crystal, space group, system, theory, lattice thermal conductivity along the a axis [W/(m·K)], lattice contribution to the b-axis thermal conductivity [W/(m·K)], c-axis lattice thermal conductivity [W/(m·K)]
YGaO3, "C2/c, monoclinic", temp. 600 K, r2SCAN meta-GGA, 2.9, 2.5, 3.6